DFT results

r2SCAN run on Ni solute at the Σ5(310)[001] STGB in fcc Al, replacing Al at the grain-boundary plane, solute density 1/1.01 nm⁻² (remark: this method missed its lab check; may depend on the cell's size) finished: energy of the segregated solute minus that of the solute on a substitutional site in bulk Al = -0.53 eV